{"formula": "amorphous Ga2O3", "case": "O atom (bonded to 3 Ga; 2.46 Å from the defect) at interstitial H (charge -1; as H on metal; nearest metals Ga at 1.6 Å, Ga at 2.5 Å, Ga at 2.6 Å, Ga at 2.8 Å and Ga at 3.7 Å)", "xc": "r²SCAN", "remark": "such values missed their lab check; a learned potential made the glass; usually not the lowest form at this charge; includes a lasting rearrangement of the glass", "C_Q(¹⁷O) [MHz]": 5.14, "quadrupole asymmetry parameter η": 0.33}
{"formula": "amorphous InGaZnO4 of low density (5.53 g/cm³)", "case": "O atom (bonded to 2 In, 1 Ga and 1 Zn; 3.56 Å from the defect) at interstitial H (charge +1; as a hydroxyl; nearest metals Ga at 2.4 Å, Ga at 2.5 Å, In at 2.7 Å, Ga at 2.8 Å and In at 3.5 Å)", "xc": "LAK on r²SCAN geometries", "remark": "such values missed their lab check; a learned potential made the glass", "C_Q(¹⁷O) [MHz]": -2.17}
{"formula": "amorphous phase of In-Ga-Zn-O with 1:3:2 cation stoichiometry", "case": "O atom (bonded to 1 In, 1 Ga and 1 Zn at 1.85 to 2.05 Å), pristine, quenched model 4", "xc": "HSE06 on r²SCAN geometries", "remark": "such values missed their lab check; a learned potential made the glass", "C_Q(¹⁷O) [MHz]": 6.02}
{"formula": "amorphous phase of In-Ga-Zn-O with 1:4:1 cation stoichiometry", "case": "O atom (bonded to 1 In and 2 Ga; 3.16 Å from the defect) at an O vacancy holding one H (charge +1; as H on metal; the missing O was bonded to 3 Ga; nearest metals Ga at 1.8 Å, Ga at 2.0 Å, Ga at 2.2 Å, Ga at 3.1 Å and Zn at 3.1 Å)", "xc": "HSE06 on r²SCAN geometries", "remark": "such values missed their lab check; a learned potential made the glass", "C_Q(¹⁷O) [MHz]": 6.06}
{"formula": "amorphous indium gallium oxide with an atomic In:Ga ratio of 1:2", "case": "O atom (bonded to 1 In and 2 Ga at 1.81 to 2.21 Å), pristine, quenched model 2", "xc": "r²SCAN with semicore states", "remark": "such values missed their lab check; a learned potential made the glass; the sign means little, as η is near 1", "C_Q(¹⁷O) [MHz]": -4.65}
{"formula": "amorphous indium zinc oxide with an atomic In:Zn ratio of 1:3", "case": "O atom (bonded to 2 In and 2 Zn; 3.54 Å from the defect) at an O vacancy holding one H (charge +1; as H on metal; the missing O was bonded to 1 In and 3 Zn; nearest metals Zn at 1.9 Å, Zn at 1.9 Å, Zn at 2.5 Å, In at 2.7 Å and In at 3.3 Å)", "xc": "HSE06 on r²SCAN geometries", "remark": "such values missed their lab check; a learned potential made the glass; the structure isn't a minimum in HSE06", "C_Q(¹⁷O) [MHz]": -1.12}
{"formula": "amorphous phase of In-Ga-Zn-O with 2:1:1 cation stoichiometry", "case": "O atom (bonded to 1 In, 1 Ga and 1 Zn at 1.86 to 2.14 Å), pristine, quenched model 6", "xc": "r²SCAN with semicore states", "remark": "such values missed their lab check; a learned potential made the glass; the sign means little, as η is near 1", "C_Q(¹⁷O) [MHz]": 4.82}
{"formula": "amorphous In-Ga-Zn oxide (In:Ga:Zn = 5:1:6)", "case": "O atom (bonded to 3 In and 1 Ga; to 2 In and 1 Ga without the defect; 3.07 Å from the defect) at an O vacancy holding one H (charge +1; as H on metal; the missing O was bonded to 1 In, 1 Ga and 1 Zn; nearest metals Zn at 1.8 Å, Ga at 2.0 Å, In at 2.7 Å, Zn at 3.3 Å and Zn at 3.4 Å)", "xc": "LAK on r²SCAN geometries", "remark": "such values missed their lab check; a learned potential made the glass", "C_Q(¹⁷O) [MHz]": -3.95}
{"formula": "amorphous indium zinc oxide with an atomic In:Zn ratio of 1:1", "case": "O atom (bonded to 4 In; 3.77 Å from the defect) at an O vacancy (charge +2; the missing O was bonded to 3 In and 1 Zn; nearest metals Zn at 2.1 Å, In at 2.4 Å, In at 2.6 Å, In at 2.7 Å and Zn at 2.8 Å)", "xc": "HSE06 on r²SCAN geometries", "remark": "such values missed their lab check; a learned potential made the glass", "C_Q(¹⁷O) [MHz]": 2.10}
{"formula": "amorphous phase of In-Ga-Zn-O with 2:3:1 cation stoichiometry", "case": "O atom (bonded to 3 Ga; 2.63 Å from the defect) at an O vacancy holding one H (charge +1; as H on metal; the missing O was bonded to 1 In and 2 Ga; nearest metals Ga at 2.0 Å, In at 2.0 Å, Ga at 2.4 Å, Ga at 3.5 Å and Zn at 3.5 Å)", "xc": "LAK on r²SCAN geometries", "remark": "such values missed their lab check; a learned potential made the glass", "C_Q(¹⁷O) [MHz]": 5.24}
{"formula": "amorphous In-Ga oxide (In:Ga = 1:5)", "case": "O atom (bonded to 1 In and 2 Ga; 2.50 Å from the defect) at an O vacancy holding one H (charge -1; as H on metal; the missing O was bonded to 1 In and 3 Ga; nearest metals Ga at 1.5 Å, Ga at 2.1 Å, Ga at 2.1 Å, In at 2.3 Å and In at 3.5 Å)", "xc": "LAK on r²SCAN geometries", "remark": "such values missed their lab check; a learned potential made the glass; metals trap two of the electrons, and in HSE06 such forms are almost never as stable as charge +1", "C_Q(¹⁷O) [MHz]": 3.22}
{"formula": "amorphous phase of In-Ga-Zn-O with 4:1:1 cation stoichiometry", "case": "O atom (neighbours In at 2.07 Å (which has 5 O), In at 2.10 Å (5 O), In at 2.12 Å (4 O), In at 2.53 Å (6 O); 2.79 Å from the defect) at an O vacancy holding two H (charge 0; as two H on metals; the missing O was bonded to 4 In; nearest metals In at 2.2 Å, In at 2.2 Å, In at 2.2 Å, In at 2.3 Å and In at 3.7 Å)", "xc": "LAK on r²SCAN geometries", "remark": "such values missed their lab check; a learned potential made the glass; includes a lasting rearrangement of the glass", "C_Q(¹⁷O) [MHz]": 2.48, "quadrupole asymmetry parameter η": 0.62}
{"formula": "amorphous phase of In-Ga-Zn-O with 3:1:1 cation stoichiometry", "case": "O atom (bonded to 4 In; 2.89 Å from the defect) at an O vacancy holding two H (charge +2; as one H on metal and a hydroxyl; the missing O was bonded to 3 In and 1 Ga; nearest metals Ga at 1.7 Å, In at 2.3 Å, In at 2.6 Å, In at 2.9 Å and In at 3.3 Å)", "xc": "HSE06 on r²SCAN geometries", "remark": "such values missed their lab check; a learned potential made the glass", "C_Q(¹⁷O) [MHz]": 2.11}
{"formula": "non-crystalline In2O3", "case": "O atom (bonded to 4 In; 3.43 Å from the defect) at interstitial H (charge -1; as a hydroxyl; nearest metals In at 2.7 Å, In at 2.7 Å, In at 2.8 Å, In at 3.0 Å and In at 3.1 Å)", "xc": "r²SCAN", "remark": "such values missed their lab check; a learned potential made the glass; it may ionize in a larger cell; metals trap two of the electrons, and in HSE06 such forms are almost never as stable as charge +1", "C_Q(¹⁷O) [MHz]": 1.67, "quadrupole asymmetry parameter η": 0.28}
{"formula": "amorphous phase of In-Ga-Zn-O with 1:3:6 cation stoichiometry", "case": "O atom (bonded to 3 Ga; 2.83 Å from the defect) at an O vacancy holding one H (charge -1; as H on metal; the missing O was bonded to 1 Ga and 3 Zn; nearest metals Ga at 1.7 Å, Zn at 2.0 Å, Zn at 2.7 Å, Zn at 3.1 Å and Zn at 3.2 Å)", "xc": "r²SCAN", "remark": "such values missed their lab check; a learned potential made the glass; it may ionize in a larger cell; metals trap two of the electrons, and in HSE06 such forms are almost never as stable as charge +1", "C_Q(¹⁷O) [MHz]": 5.30, "quadrupole asymmetry parameter η": 0.71}
{"formula": "amorphous phase of In-Ga-Zn-O with 2:2:1 cation stoichiometry", "case": "O atom (bonded to 3 Ga at 1.87 to 1.90 Å), pristine, quenched model 2", "xc": "r²SCAN", "remark": "such values missed their lab check; a learned potential made the glass", "C_Q(¹⁷O) [MHz]": 5.78, "quadrupole asymmetry parameter η": 0.35}
{"formula": "amorphous indium gallium oxide with an atomic In:Ga ratio of 3:1", "case": "O atom (bonded to 4 In; 2.75 Å from the defect) at an O vacancy (charge +2; the missing O was bonded to 4 In; nearest metals In at 2.4 Å, In at 2.5 Å, In at 2.6 Å, In at 3.1 Å and In at 3.2 Å)", "xc": "LAK on r²SCAN geometries", "remark": "such values missed their lab check; a learned potential made the glass; includes a lasting rearrangement of the glass", "C_Q(¹⁷O) [MHz]": 3.22}
{"formula": "amorphous phase of In-Ga-Zn-O with 10:1:1 cation stoichiometry", "case": "O atom (bonded to 3 In and 1 Zn at 1.95 to 2.38 Å), pristine, quenched model 4", "xc": "LAK on r²SCAN geometries", "remark": "such values missed their lab check; a learned potential made the glass", "C_Q(¹⁷O) [MHz]": 2.33}
{"formula": "amorphous In-Ga oxide (In:Ga = 1:1)", "case": "O atom (bonded to 2 In and 2 Ga; to 1 In and 2 Ga without the defect; 2.53 Å from the defect) at interstitial H (charge -1; as H on metal; nearest metals In at 1.8 Å, Ga at 2.3 Å, Ga at 2.9 Å, In at 3.0 Å and Ga at 3.2 Å)", "xc": "r²SCAN", "remark": "such values missed their lab check; a learned potential made the glass; usually not the lowest form at this charge", "C_Q(¹⁷O) [MHz]": 2.51, "quadrupole asymmetry parameter η": 0.25}
{"formula": "amorphous phase of In-Ga-Zn-O with 2:1:3 cation stoichiometry", "case": "O atom (bonded to 1 In and 3 Zn; 3.32 Å from the defect) at interstitial H (charge -1; as H on metal; nearest metals Zn at 1.6 Å, Zn at 1.9 Å, Zn at 2.1 Å, Zn at 2.3 Å and Zn at 3.0 Å)", "xc": "HSE06 on r²SCAN geometries", "remark": "such values missed their lab check; a learned potential made the glass; usually not the lowest form at this charge", "C_Q(¹⁷O) [MHz]": 3.66}
{"formula": "amorphous In-Ga-Zn oxide (In:Ga:Zn = 1:1:2)", "case": "O atom (bonded to 1 In and 3 Zn; 2.89 Å from the defect) at interstitial H (charge -1; as H on metal; nearest metals Zn at 1.6 Å, Zn at 1.9 Å, Zn at 2.6 Å, Ga at 2.8 Å and Zn at 3.2 Å)", "xc": "r²SCAN", "remark": "such values missed their lab check; a learned potential made the glass; usually not the lowest form at this charge; the sign means little, as η is near 1", "C_Q(¹⁷O) [MHz]": 2.66, "quadrupole asymmetry parameter η": 0.98}
{"formula": "amorphous gallium zinc oxide with an atomic Ga:Zn ratio of 1:5", "case": "O atom (bonded to 1 Ga and 2 Zn at 1.90 to 1.96 Å), pristine, quenched model 2", "xc": "HSE06 on r²SCAN geometries", "remark": "such values missed their lab check; a learned potential made the glass", "C_Q(¹⁷O) [MHz]": 5.94}
{"formula": "amorphous phase of In-Ga-Zn-O with 1:1:4 cation stoichiometry", "case": "O atom (bonded to 5 Zn; to 4 Zn without the defect; 2.77 Å from the defect) at interstitial H (charge -1; as H on metal; nearest metals Zn at 1.6 Å, Zn at 2.0 Å, Zn at 2.5 Å, Zn at 2.7 Å and Zn at 3.1 Å)", "xc": "LAK on r²SCAN geometries", "remark": "such values missed their lab check; a learned potential made the glass; usually not the lowest form at this charge", "C_Q(¹⁷O) [MHz]": 3.42}
{"formula": "amorphous gallium zinc oxide with an atomic Ga:Zn ratio of 2:1", "case": "O atom (neighbours Ga at 1.90 Å (which has 4 O), Ga at 1.92 Å (4 O), Zn at 2.02 Å (4 O), Zn at 2.23 Å (5 O); 2.69 Å from the defect) at an O vacancy holding one H (charge +1; as H on metal; the missing O was bonded to 2 Ga and 1 Zn; nearest metals Ga at 1.8 Å, Zn at 2.2 Å, Ga at 2.8 Å, Ga at 3.1 Å and Ga at 3.3 Å)", "xc": "LAK on r²SCAN geometries", "remark": "such values missed their lab check; a learned potential made the glass", "C_Q(¹⁷O) [MHz]": 2.36, "quadrupole asymmetry parameter η": 0.50}